Computed values

Calculations on a free-standing (100) film of 6 cation layers cut from monoclinic (P21/c) HfO2 (with 1 × (3 O replaced by 2 N) on each face per 27 Å² cell) with one-shot HSE06 on r2SCAN+rVV10 orbitals and geometries (remark: not checked against measurements; the k-mesh can miss a band edge) yield an E_vac − E_CBM(bulk) at the surface with the higher vacuum level of 1.06 eV and an electron affinity χ of the lower-E_vac face, referenced to the bulk conduction band minimum of 0.95 eV.
With r2SCAN + T-matrix and Boltzmann transport, we obtain for interstitial Li (Liᵢ) in β-trisilicon tetranitride (P6₃/m) (direction-averaged, defect charge +1, carrier-phonon scattering not included) (remark: this method missed its lab check on dopants that give free carriers; the defect's scattering is probably a little low; this method makes the pure crystal's conductivity far too high; rough, as an atom is too loosely held to be harmonic) a phononic thermal conductivity at 300 K with 1 × 10¹⁷ defects per cubic centimeter of 205 W/(m·K), a lattice thermal conductivity (LTC) with 1 × 10^18 defects/cm^3 at T = 300 K of 204 W/(m·K), a κ_ph (T = 300 K, n_def = 1 × 10¹⁹ cm⁻³) of 199 W/(m·K), a lattice thermal conductivity at 300 K for a defect concentration of 1 × 10²⁰ cm⁻³ of 173 W/(m·K) and a lattice thermal conductivity (LTC) with 1 × 10^21 defects/cm^3 at T = 300 K of 104 W/(m·K).
With r2SCAN-D4//ωB97X-D3(BJ), we obtain for gas-phase SnH(SiH₃) fragmentation yielding SnH and SiH₃ (remark: not checked against measurements) a BDE at 0 K of 2.05 eV.
Calculations on the gas-phase dissociative electron attachment e⁻ + Mo(EtCp)2 → Mo(EtCp)⁻ + EtCp with B2GP-PLYP-D3(BJ)//ωB97X-D3(BJ) (remark: not checked against measurements) yield a thermochemical onset at 0 K of 4.87 eV.
With LAK + defect scattering theory, we obtain for Zn on Si's site in NiSi (Pnma) (remark: not checked against measurements) an orientationally averaged specific residual resistivity (dilute limit) of 3.72 μΩ cm per at.%.
Calculations on the band of the O-H stretch of weakly hydrogen-bonded OH bonded to Si (one mode per cell) at the reacting site after the step O-MoCl4* + H2O → O-MoCl3(OH)* + HCl (earlier: MoCl5 binds at O-H and loses Cl as HCl) on hydroxylated (101) face of α-cristobalite SiO₂ with 4.9 OH nm⁻² present as single silanols (supercell cross-section 1.6 nm²) with PBEsol (remark: such values missed their lab check in r2SCAN+rVV10; the product may have lower forms) yield an ω_harm of 3304 cm^-1.
With PBEsol, we obtain for Ta migration by the vacancy mechanism in hcp Co (P63/mmc) (path: the lowest for long-range travel, on Co's site, paired with a vacancy of Co) (remark: a rival form or path lies close; the same calculation in RPBE missed its lab check) an activation volume for migration (positive when the barrier increases with pressure) of 2.2 Å3, a slope of migration energy vs. tensile biaxial strain in the (001) plane of -26 meV/%, a minimum strain derivative of the migration barrier over orientations, uniaxial stress along [100] (tensile strain positive) of -52 meV/% and a (∂E_m/∂ε)_max over orientations, uniaxial stress along [100], tension positive of 57 meV/%.
Calculations on the Ni adatom on Al-terminated CsCl-type NiAl(100) (ideal cut, lowest-energy termination) with RPBE (remark: not checked against measurements; this ideal face wouldn't be stable in equilibrium) yield an effective formation energy with chemical potentials set by the stoichiometric bulk crystal at 300 °C of 0.03 eV.
With r2SCAN+rVV10, we obtain for the etch step *RuO2 + *O → RuO3(g) (the Ru is an adatom, and takes O from the terrace) on Ru(0001) with its terrace covered by 8.9 O per nm² (1.01 nm^2 surface supercell) a Bader charge on the reacting O atom in the transition state of -0.89 e.
With DD-PBE0 on HSE06 geometries, we obtain for Al on Zn's site next to a vacancy of In in InGaZnO4 (P2/m) (Ga and Zn ordered in rows, charge -1, spin 1/2, on the In site with 6 O at a mean 2.19 Å, about Cs symmetry, nucleus: In with 6 O at 2.11 to 2.29 Å, 3.97 Å from the atom with the most spin, mean of 2 alike) an e²Qq/h of ¹¹⁵In of -134 MHz and a ∫(ρ↑ − ρ↓) dV over the atom's Voronoi cell of 0.000 electrons.
With HSE06, we obtain for interstitial Al in alpha-TeO2 (P41212) (remark: this charge state isn't settled) a minimum Al–O interatomic distance in charge state +3 of 1.74 Å and a minimum Al–O interatomic distance in charge state +1 of 1.73 Å.
With ωB97M-V//PBE0-D3(BJ), we obtain for the gas-phase reaction WEt5 → WHEt4 + C2H4 (remark: not checked against measurements) a one-step enthalpy of the transition state relative to the reactants at 298 K of 87.2 kJ mol⁻¹, a Gibbs activation energy of the one-step reaction at 298 K and 1 bar of 91 kJ mol⁻¹, a Gibbs activation energy of the one-step reaction at 500 K and 1 bar of 93 kJ mol⁻¹ and a Gibbs activation energy of the one-step reaction at 700 K and 1 bar of 95 kJ mol⁻¹.
Calculations on the reaction Ir(acac)(CO)2* → Ir(CH3C(O)CC(CH3)O)(CO)2* + H* on Ir(111) precovered with 2.5 acac per nm² (1.61 nm² cell, acac: acetylacetonate) with harmonic transition-state theory on RPBE//rev-vdW-DF2 (remark: may be too fast, as any rise to the separated fragments isn't counted; the reactant is unbound in this method, so this means little) yield a log10(k_1/s⁻¹), forward step, T = 200 °C of -10.3, a log10(k_1/s⁻¹), forward step, T = 300 °C of -6.5 and a log10(k_1/s⁻¹), forward step, T = 400 °C of -3.7.
With harmonic transition-state theory on r2SCAN+rVV10//rev-vdW-DF2, we obtain for NH₂NH(ads) → NH₂N(ads) + H(ads) on the W(110) surface (remark: the same calculation in rev-vdW-DF2 missed its lab check on barriers) a log10(k_1/s⁻¹), forward step, T = 200 °C of 3.8, a log10(k_1/s⁻¹), forward step, T = 300 °C of 5.5, a log10(k_1/s⁻¹), forward step, T = 400 °C of 6.7 and a log10(k_rev/s⁻¹) at 300 °C, per site at unit coverages of -3.0.
With PBE0-D3(BJ), we obtain for the gas-phase reaction Sn(NEt2)4 + H2S → Sn(NEt2)3(SH) + HNEt2 (remark: not checked against measurements; the reactants first form a complex; the barrier from the reactants' complex may be much higher) an enthalpy of activation, ΔH‡, at T = 298 K for a single step, with separated reactants as the zero of enthalpy of -16.6 kJ mol⁻¹ and a ΔS‡ (298 K, 1 bar), one step, relative to separated reactants of -160 J/(mol K).
Calculations on the Mo + Hf system (two neutral atoms in free space) (screened-to-unscreened ratio of the internuclear potential, for the lowest state found) with scalar-relativistic r2SCAN (remark: not checked against measurements; lacks spin-orbit coupling, which matters here) yield a φ(r = 1.1 Å) of 0.00316, a φ(r = 1.2 Å) of 0.00206, a φ(r = 1.3 Å) of 0.00132, a φ(r = 1.4 Å) of 0.000817, a φ(r = 1.5 Å) of 0.000478 and a φ(r = 1.6 Å) of 0.000257.